Compound	Space group	System	Functional	Remark	E<sub>surf</sub> [J/m2]
Ti<sub>4</sub>RuAlN<sub>2</sub>	P-6m2, no. 187	(11-20) surface plane, slab thickness = 4.4 Å	HSE	doubtful: it includes the strain energy of another functional's geometry	2.47
CoPtCu	P4mm, no. 99	(110) surface plane, slab thickness = 7.6 Å	SevenNet-0 (machine-learned potential)	-	1.84
ZrV<sub>3</sub>C<sub>4</sub>	R-3m, no. 166	(11-20) surface plane, slab thickness = 7.5 Å	r2SCAN+SOC	doubtful: it includes the strain energy of another functional's geometry	2.91
SrS<sub>3</sub>	Aea2, no. 41	(010) surface plane, slab thickness = 4.0 Å	GGA-PBEsol	-	0.33
WRh	P4/mmm, no. 123	(110) surface plane, slab thickness = 9.7 Å	r2SCAN+rVV10	doubtful: it includes the strain energy of another functional's geometry	3.68
TiTa<sub>5</sub>W<sub>6</sub>	Immm, no. 71	(001) surface plane, slab thickness = 6.8 Å	TM	doubtful: it includes the strain energy of another functional's geometry	3.40
Hf<sub>2</sub>ZrNi	Pnma, no. 62	(001) surface plane, slab thickness = 8.6 Å	r²SCAN	-	2.06
FePtPdNi	R3m	(11-20) surface, 6.7 Å film	PET-OMat-S (machine-learned potential)	-	1.94
HgZnSe2	Pna21	(100) surface, 3.6 Å film	GGA-PBEsol	-	0.23
Sr<sub>2</sub>SiO<sub>4</sub>	P2<sub>1</sub>/m, no. 11	(110) surface plane, slab thickness = 7.7 Å	HSE	-	1.05
SnZrS<sub>3</sub>	Pnma, no. 62	(010) surface plane, slab thickness = 3.7 Å	r2SCAN+D3(BJ)	-	0.48
La<sub>2</sub>PtSi<sub>2</sub>	C2/m, no. 12	(010) surface plane, slab thickness = 8.6 Å	r²SCAN	doubtful: it includes the strain energy of another functional's geometry	1.34